Calculated properties

## AlInGa4P6 [P3m1], 2 + 2 superlattice
PBEsol results
average electron effective mass: 0.42 m_e

## AgIn [C2/m]
PBEsol results
average DOS within approximately ±0.4 eV of the Fermi level: 0.326 states/eV per atom

## AgGaO₂ (silver gallium oxide) [P3m1]
LDA results
average DOS within approximately ±0.4 eV of the Fermi level: 0.173 states/eV per atom

## ZrAsBr, sheet, two layers, turned 180°, As over Br
LDA results
calculated band gap: 1.2 eV

## HfZrN₂ [P6̄m2]
MACE-MPA-0 (machine-learned potential) results
V/N: 12 Å3/atom

## SbNbC2, sheet, two layers, turned 180°, Sb over Sb
PBE+D3(BJ) results
lattice parameter a: 3.394 Å
average nearest-neighbor distance: 2.094 Å
geometric thickness (center to center of the outermost atoms): 10.55 Å
centre-to-centre interlayer spacing: 6.892 Å

## ZrTi [P6̄m2], 3 + 3 superlattice
PBEsol results
c-axis resistivity–mean free path product: 25.33 10⁻¹⁶ Ω m²

## AlInGa₂N₂As₂ [Pmm2], 1 + 1 superlattice
PBE results
average DOS within approximately ±0.4 eV of the Fermi level: 0.134 states/eV per atom

## La₂Pt₂SiGe [Imm2], 1 + 1 superlattice
r²SCAN results
enthalpy of formation: -1.3 eV atom⁻¹

## Ag₂GaAlO₄ [P3̄m1]
MACE-MPA-0 (machine-learned potential) results
C44: 29.23 GPa
Poisson's ratio (Voigt–Reuss–Hill average): 0.317
longitudinal sound velocity v_l (polycrystalline): 5.948 km/s
polycrystalline transverse sound velocity: 3.081 km/s
Debye temperature Θ_D from the average sound velocity: 448.3 K

## Zr₂NiPtGe₂ [P4̄m2], 1 + 1 superlattice
PBE results
remark: doubtful: it includes the strain energy of another functional's geometry
enthalpy of formation: -0.8 eV atom⁻¹

## Zr2SnSiO8 [I-4m2]
r²SCAN results
V/N: 12 Å3/atom

## GaAlSiO [P3m1]
PBE results
enthalpy of formation: -0.5 eV atom⁻¹

## SnSTe, free-standing 2D crystal, two layers, parallel, Te over S
rev-vdW-DF2 results
calculated band gap: 0.0 eV

## Mg₂SnSiO₆ [R3]
rigid-ion Morse (force field) results
bulk modulus: 209 GPa

## ZrNbCN [P4/mmm], 1 + 1 superlattice
PET-OMAD-S (machine-learned potential) results
V/N: 11 Å3/atom

## MgCdZn₂O₄ [P3m1], 1 + 1 superlattice
SevenNet-0 (machine-learned potential) results
enthalpy of formation: -1.6 eV atom⁻¹

## HfTiSi₂O₈ [Cmmm], 2 + 2 superlattice
r²SCAN results
calculated band gap: 1.7 eV

## PdPtGeSi [Pmc21], 1 + 1 superlattice
TPSS results
average DOS within approximately ±0.4 eV of the Fermi level: 0.257 states/eV per atom

## GeSSe, free-standing 2D crystal, two layers, parallel, S over Se
LDA results
remark: doubtful
work function Φ: 5.7 eV

## Al₂Ga₂PAs₂Sb [Cm], 2 + 2 superlattice
PBE results
V/N: 24 Å3/atom

## wurtzite aluminum antimonide
PBE+D3(BJ) results
enthalpy of formation: -0.1 eV atom⁻¹
measured: AlSb (cubic, F-43m): formation enthalpy -50.2 kJ/mol (298 K)

## Mn2CuCoSnGe [P-6m2], 1 + 1 superlattice
PET-OMat-S (machine-learned potential) results
Voigt–Reuss–Hill shear modulus: 34.29 GPa
polycrystalline Young's modulus (Hill): 92.83 GPa
C11: 187.1 GPa
C12: 119.7 GPa
C13: 44.99 GPa
C33: 173.8 GPa

## HgMgSe₂ [P6₃mc]
r²SCAN results
m_h* (harmonic average over directions): 0.217 m_e